[PBEsol, with independent particles] hexagonal La2In (P63/mmc), gap: HSE06, wavelength: 193, period: 100, width: 30, height: 150: refractive index n of the film at 193 nm = 0.94, film k at 193 nm = 1.96
[r2SCAN+U with the gap of VASP's G0W0@r2SCAN, with independent particles] crednerite CuMnO2, gap: G0W0, wavelength: 193, period: 100, width: 30, height: 150: refractive index n of the film at 193 nm = 1.72, film k at 193 nm = 1.65
[r2SCAN+U with the gap of HSE06, with independent particles] monoclinic Sr2V3O9 (Cc), gap: HSE06, wavelength: 193, period: 100, width: 30, height: 127: refractive index n of the film at 193 nm = 2.29, film k at 193 nm = 1.10
[r2SCAN, with independent particles] orthorhombic YAuAl (Pnma), gap: HSE06, wavelength: 193, period: 100, width: 30, height: 150: refractive index n of the film at 193 nm = 1.58, film k at 193 nm = 2.21
[r2SCAN+U, with independent particles] triclinic copper metavanadate (CuV2O6) (P-1), gap: own, wavelength: 193, period: 100, width: 30, height: 150: refractive index n of the film at 193 nm = 1.80, film k at 193 nm = 1.54
[PBEsol, with independent particles] tetragonal La4SnBi2 (I-42d), gap: HSE06, wavelength: 193, period: 100, width: 30, height: 150: refractive index n of the film at 193 nm = 0.92, film k at 193 nm = 2.24
[r2SCAN+rVV10, with independent particles] monoclinic Na3TiSe3 (C2/m), gap: own, wavelength: 193, period: 100, width: 30, height: 150: refractive index n of the film at 193 nm = 1.88, film k at 193 nm = 1.27
[r2SCAN, with independent particles] hexagonal ReBe2 (P63/mmc), gap: HSE06, wavelength: 193, period: 100, width: 30, height: 150: refractive index n of the film at 193 nm = 1.57, film k at 193 nm = 1.98
[r2SCAN with the gap of VASP's G0W0@r2SCAN, with independent particles] Y3CoO6 (Cmc21), gap: G0W0, wavelength: 193, period: 100, width: 30, height: 150: refractive index n of the film at 193 nm = 2.05, film k at 193 nm = 0.39